Within PBEsol, Ba₃SrNb₂O₉ (space group P6₃/mmc) ((0001) plane strained biaxially by +3%) is found to have an energy relative to the unstrained structure of 14.24 meV/atom and a ⟨σ∥⟩ (tension positive) of 4.687 GPa. Within GFN1-xTB (tight binding), Pd₈Te (space group I4/mmm) (+1.5% [110] uniaxial strain) is found to have an energy relative to the unstrained structure of 0.022 meV/atom and a σ (uniaxial, tension positive) of 0.167 GPa. Within MACE-MPA-0 (machine-learned potential), Pb₂Sn₂SeS₃ (space group Cmmm) (+1% [001] uniaxial strain) is found to have an energy relative to the unstrained structure of 0.376 meV/atom and a σ (uniaxial, tension positive) of 0.446 GPa. Cd₅S₃Se₂ (space group Immm) (under +0.75% shear between [001] and [100]) was studied in PET-OMat-S (machine-learned potential), where its energy relative to the unstrained structure equals 0.145 meV/atom and its shear stress equals 0.266 GPa.